Computed values

compound, system, functional, remark, "energy difference from the wurtzite phase, E − E_wurtzite [meV per formula unit]"
zinc blende GaN with Gd on 25% of the cation sites, "stress-free, one quasi-random Ga36Gd12N48 cell", DFT (LDA), not checked against measurements, 69.3
"boron-doped zinc blende AlN, 8.33 at.% on the cation sublattice", "cell and ions relaxed to zero stress, single Al44B4N48 SQS cell", HSE06 on r2SCAN+rVV10 geometries, not checked against measurements, 48.5
planar-constrained hexagonal h-AlN with 4.17% of the cations replaced by Mg and 4.17% by Si, "cell and ions relaxed to zero stress, single Al44Mg2Si2N48 SQS cell", HSE06 on r2SCAN+rVV10 geometries, not checked against measurements, 222.6
rock salt AlN with Hf on 8.33% of the cation sites and C on 8.33% of the anion sites, "stress-free, one quasi-random Al44Hf4C4N44 cell", DFT-PBEsol, the same calculation in r2SCAN+rVV10 missed its lab check, 201.2
sphalerite-type Al0.75Sc0.25N with 12.5% Mg occupancy of the cation sites and a compensating vacancy fraction of 4.17% on the N sites, "cell and ions relaxed to zero stress, single Al30Sc12Mg6N46 SQS cell", DFT (LDA), not checked against measurements, 110.2
"lutetium-doped zinc blende Al0.75Sc0.25N, 2.08 at.% on the cation sublattice", "cell and ions relaxed to zero stress, single Al35Sc12LuN48 SQS cell", DFT-r2SCAN, not checked against measurements, 105.4
"zb-Al0.67Sc0.33N:Ca,Si with Ca on 4.17% and Si on 4.17% of cation sites", "cell and ions relaxed to zero stress, single Al28Sc16Si2Ca2N48 SQS cell", DFT-r2SCAN, not checked against measurements, 99.0
"zb-GaN:Mg,Nb with Mg on 4.17% and Nb on 2.08% of cation sites", "cell and ions relaxed to zero stress, single Ga45Mg2NbN48 SQS cell", HSE06 on r2SCAN+rVV10 geometries, not checked against measurements, 31.0
layered hexagonal (held flat) AlN with Mg on 12.5% of the cation sites and Mo on 4.17% of the cation sites, "stress-free, one quasi-random Al40Mg6Mo2N48 cell", DFT-PBEsol, not checked against measurements, 99.8
rock salt GaN with Y on 4.17% of the cation sites, "stress-free, one quasi-random Ga46Y2N48 cell", DFT-r2SCAN, the same calculation in r2SCAN+rVV10 missed its lab check, 873.6
rock salt Al0.75Sc0.25N with Ga on 8.33% of the cation sites, "stress-free, one quasi-random Al32Sc12Ga4N48 cell", HSE06 on r2SCAN+rVV10 geometries, the same calculation in r2SCAN+rVV10 missed its lab check, 210.3
halite-type AlN with dysprosium replacing 8.33% of the host cations, "cell and ions relaxed to zero stress, single Al44Dy4N48 SQS cell", DFT-r2SCAN, the same calculation in r2SCAN+rVV10 missed its lab check, 396.1
layered hexagonal (held flat) AlN with Y on 25% of the cation sites, "stress-free, one quasi-random Al36Y12N48 cell", DFT-PBEsol, not checked against measurements, 188.7
AlN in the NaCl (B1) structure containing 4.17% calcium and 2.08% vanadium on the metal sites, "cell and ions relaxed to zero stress, single Al45Ca2VN48 SQS cell", HSE06 on r2SCAN+rVV10 geometries, the same calculation in r2SCAN+rVV10 missed its lab check, 298.9
Zn0.67Mg0.33O in the sodium chloride structure with Na occupying 4.17% of the cation positions and 2.08% of the O positions left vacant to balance the charge, "cell and ions relaxed to zero stress, single Zn30Mg16Na2O47 SQS cell", DFT-PBEsol, the same calculation in r2SCAN+rVV10 missed its lab check, 37.2
"Zn/O co-doped Al0.75Sc0.25N (2.08% Zn on metal sites, 2.08% O on anion sites) constrained to the flat-layered hexagonal geometry", "cell and ions relaxed to zero stress, single Al35Sc12ZnN47O SQS cell", DFT (LDA), not checked against measurements, 77.0
layered hexagonal (held flat) Al0.75Sc0.25N with Si on 18.8% of the cation sites and compensating vacancies on 6.25% of the cation sites, "stress-free, one quasi-random Al24Sc12Si9N48 cell", DFT-PBEsol, not checked against measurements, 90.8
halite-type Al0.67Sc0.33N with lanthanum replacing 8.33% of the host cations, "cell and ions relaxed to zero stress, single Al28Sc16La4N48 SQS cell", DFT (LDA), the same calculation in r2SCAN+rVV10 missed its lab check, 136.3
halite-type AlN with scandium replacing 50% of the host cations, "cell and ions relaxed to zero stress, single Al24Sc24N48 SQS cell", r2SCAN+rVV10, this method missed its lab check, -5.9
"B-substituted Ga0.75Sc0.25N in the layered hexagonal phase, kept flat, with B at 16.7% cation-site occupancy", "cell and ions relaxed to zero stress, single Ga28Sc12B8N48 SQS cell", HSE06 on r2SCAN+rVV10 geometries, not checked against measurements, 221.8
"nonpolar layered hexagonal Al0.67Sc0.33N in which the layers are held flat, magnesium substitutes for 12.5% of the cations and 4.17% of the nitrogen sites are left empty to compensate", "cell and ions relaxed to zero stress, single Al26Sc16Mg6N46 SQS cell", DFT-r2SCAN, not checked against measurements, 20.6
halite-type Al0.83Sc0.17N with indium replacing 16.7% of the host cations, "cell and ions relaxed to zero stress, single Al32Sc8In8N48 SQS cell", HSE06 on r2SCAN+rVV10 geometries, the same calculation in r2SCAN+rVV10 missed its lab check, 327.6
halite-type Al0.83Sc0.17N with lutetium replacing 8.33% of the host cations, "cell and ions relaxed to zero stress, single Al36Sc8Lu4N48 SQS cell", HSE06 on r2SCAN+rVV10 geometries, the same calculation in r2SCAN+rVV10 missed its lab check, 211.7
AlN in the sodium chloride structure with Zn occupying 12.5% of the cation positions and 4.17% of the N positions left vacant to balance the charge, "cell and ions relaxed to zero stress, single Al42Zn6N46 SQS cell", DFT-r2SCAN, the same calculation in r2SCAN+rVV10 missed its lab check, 371.5
"Zr-substituted Al0.75Sc0.25N in the zinc blende structure, 18.8% of cation sites, charge-balanced by empty cation sites (6.25% of cation sites)", "cell and ions relaxed to zero stress, single Al24Sc12Zr9N48 SQS cell", DFT-PBEsol, not checked against measurements, 158.3
layered hexagonal (held flat) GaN with Zn on 25% of the cation sites and Nb on 12.5% of the cation sites, "stress-free, one quasi-random Ga30Zn12Nb6N48 cell", DFT-r2SCAN, not checked against measurements, 284.8
GaN in the NaCl (B1) structure containing 25% magnesium and 25% hafnium on the metal sites, "cell and ions relaxed to zero stress, single Ga24Mg12Hf12N48 SQS cell", r2SCAN+rVV10, this method missed its lab check, 179.7
"In-substituted Al0.67Sc0.33N in the layered hexagonal phase, kept flat, with In at 2.08% cation-site occupancy", "cell and ions relaxed to zero stress, single Al31Sc16InN48 SQS cell", DFT (LDA), not checked against measurements, 35.0
"Hf-substituted Al0.67Sc0.33N in the zinc blende structure, 18.8% of cation sites, charge-balanced by empty cation sites (6.25% of cation sites)", "cell and ions relaxed to zero stress, single Al20Sc16Hf9N48 SQS cell", r2SCAN+rVV10, not checked against measurements, 208.1
AlN in the NaCl (B1) structure containing 4.17% magnesium and 2.08% vanadium on the metal sites, "cell and ions relaxed to zero stress, single Al45Mg2VN48 SQS cell", HSE06 on r2SCAN+rVV10 geometries, the same calculation in r2SCAN+rVV10 missed its lab check, 266.2
"scandium-doped zinc blende GaN, 25 at.% on the cation sublattice", "cell and ions relaxed to zero stress, single Ga36Sc12N48 SQS cell", r2SCAN+rVV10, not checked against measurements, 35.0
halite-type AlN with boron replacing 8.33% of the host cations, "cell and ions relaxed to zero stress, single Al44B4N48 SQS cell", r2SCAN+rVV10, this method missed its lab check, 378.7